HSE predicts that P substituting for O (site 4 of 5) in RbLaW2O8 (C2/m) (1 in 16) (remark: doubtful: differences from other cells or methods may come from unequal k-meshes, smearings or other settings) has a maximum spin magnetic moment on a single atom of 0.395 μB.

PET-OMat-S (machine-learned potential) predicts that S on the N site (site 3 of 7) in In₃GaAl₃N₇ (#160) (site fraction 1/21) has a substitution energy of 0.37 eV.

mBEEF gives Zn on the In site in In₂BP₃ (#119) (site fraction 1/10) (remark: doubtful: it includes the strain energy of another functional's geometry) a substitution energy of 0.09 eV.

r²SCAN predicts that the (0001) surface of Pd2Sn3 (P63/mmc) (19.5 Å film) has a DOS near EF (about ±0.2 eV) of 0.420 states/eV per atom.

GGA-PBEsol predicts that Ag on the vanadium site in spinel Mg₂VO₄ (site fraction 1/4) has a lattice parameter along the a axis of 8.463 Å, a mean distance between the dopant and its 4 nearest neighbours of 2.140 Å and a per-atom volume change ΔV/V0 of 4.969 %.

PET-MAD-S 1.6 (machine-learned potential) predicts that KRbPt₂F₁₂ (#166) has an enthalpy of formation of -1.94 eV per atom.

PET-MAD-S 1.6 (machine-learned potential) predicts that Fr₂RbNbTe₄ (#121) (remark: without LO-TO splitting) has a highest phonon wavenumber at q = 0 (without LO–TO splitting) of 251 1/cm.

LDA predicts that the (100) surface of AlB2P2As (C2) (15.4 Å film) has an E_vac − E_VBM of 5.06 eV.

GGA-PBEsol gives Al on the Zn site in Mg₅Zn (#47) (site fraction 1/12) a substitution energy of 0.24 eV.

r2SCAN-L predicts that TiSn₂S₂Te₂Se₂ (#12) has a theoretical band gap Eg of 0.00 eV.

vdW-DF-cx gives CsRbTe3 (Cmc21) a me* of 0.63 m_0.

MACE-MPA-0 (machine-learned potential) predicts that Ga₂AlAs₃ (#9) has a Voigt–Reuss–Hill shear modulus of 32.87 GPa, a Hill Young's modulus EH of 85.60 GPa, a Poisson's ratio (Voigt–Reuss–Hill average) of 0.302, an empirical-model Hv of 4.964 GPa, a longitudinal wave velocity of the polycrystalline aggregate of 5.031 km s⁻¹ and a polycrystalline shear wave velocity of 2.680 km s⁻¹.

GGA-PBEsol gives the Ir₈Co (1 0 0) surface (#139) (16.1 Å slab) a net magnetization of 0.10 μB per atom.

r2SCAN+SOC gives the TaPt₂ (0 0 1) surface (#139) (16.8 Å slab) a surface energy σ of 2.46 J/m².

r²SCAN predicts that a neutral Pd-site vacancy in PdBiS (#198) (24-atom supercell) has a DOS near EF (about ±0.4 eV) of 0.332 states/eV per atom.

r²SCAN predicts that V2Te3 (R-3) (remark: not the ground state) has a V/N of 25.3 Å^3/atom.